- cubic cobalt monosilicide (110) on chalcopyrite copper aluminum ditelluride (110): r2SCAN+rVV10 shortest distance across 2.37 Å, interface dipole 0.34 eV
- hexagonal beryllium(0001) on cubic gallium nitride (110): r2SCAN+rVV10 shortest distance across 1.69 Å, interface dipole 1.09 eV
- cubic ZrRh3(100) on hexagonal copper aluminum oxide (10-10): r2SCAN+rVV10 shortest distance across 2.11 Å, interface dipole 0.12 eV
- fcc aluminum(110) on orthorhombic BaB2Se6(001): r2SCAN+rVV10 shortest distance across 2.42 Å, interface dipole -0.42 eV
- tetragonal molybdenum disilicide (001) on cubic rubidium chloride (100): r2SCAN+rVV10 shortest distance across 3.86 Å, interface dipole 0.47 eV
- cubic scandium antimonide (100) on cubic sodium chloride (100): r2SCAN+rVV10 shortest distance across 2.80 Å, interface dipole 0.93 eV
- δ-Ni2Si(100) on rhombohedral NaInS2(10-11): r2SCAN+rVV10 shortest distance across 2.20 Å, interface dipole 1.03 eV
- fcc rhodium(111) on cubic zinc selenide (111)A: r2SCAN+rVV10 shortest distance across 2.32 Å, interface dipole -0.21 eV
- perovskite Ti3AlC(110) on trigonal silica(01-11): r2SCAN+rVV10 shortest distance across 1.95 Å
- cubic ZrRu(110) on cubic ruthenium monosilicide (110): r2SCAN+rVV10 shortest distance across 2.27 Å, interface dipole -1.01 eV
- Pmmn Cu3Al(001) on P4mm BaTiO3(100): r2SCAN+rVV10 shortest distance across 1.86 Å, interface dipole 0.25 eV
- AuCu3-type TmIn3(110) on orthorhombic neodymium gallate (001): r2SCAN+rVV10 shortest distance across 2.12 Å, interface dipole -0.18 eV
- cubic lanthanum monotelluride (100) on silica(110) [I-42d]: r2SCAN+rVV10 shortest distance across 2.09 Å
- P42/mnm MoO2(101) on F-43m ScPtSb(110): r2SCAN+rVV10 shortest distance across 1.98 Å, interface dipole -0.45 eV
- orthorhombic IrGe(001) on ferroelectric orthorhombic hafnium oxide (100): r2SCAN+rVV10 shortest distance across 1.89 Å, interface dipole 0.13 eV
- hexagonal palladium silicide (11-21) on palmierite-type strontium orthovanadate (0001): r2SCAN+rVV10 shortest distance across 1.72 Å, interface dipole 3.53 eV
- Fddd TiSi2(111) on Cmce Ba5Sb4(001): r2SCAN+rVV10 shortest distance across 2.73 Å, interface dipole 2.41 eV
- P63/mmc Co(0001) on F-43m CdTe(111)B: r2SCAN+rVV10 shortest distance across 2.52 Å, interface dipole -0.20 eV
- hcp erbium(0001) on tetragonal tin dioxide (100): r2SCAN+rVV10 shortest distance across 2.10 Å, interface dipole -2.39 eV
- rhombohedral Ti8C5(0001) on hexagonal SrTa4O11(11-20): r2SCAN+rVV10 shortest distance across 1.90 Å, interface dipole 0.17 eV
- tetragonal molybdenum dioxide (001) on trigonal gallium arsenate (01-12): r2SCAN+rVV10 shortest distance across 1.89 Å
- hexagonal tungsten carbide (10-10) on tetragonal InGaAs2(112) [zincblende (110)]: r2SCAN+rVV10 shortest distance across 1.97 Å, interface dipole 1.26 eV
- tetragonal niobium tetratelluride (100) on half-Heusler yttrium platinum antimonide (110): r2SCAN+rVV10 shortest distance across 2.76 Å, interface dipole 0.96 eV
- orthorhombic scandium monosilicide (010) on orthorhombic InSbS3(001): r2SCAN+rVV10 shortest distance across 2.47 Å, interface dipole -1.71 eV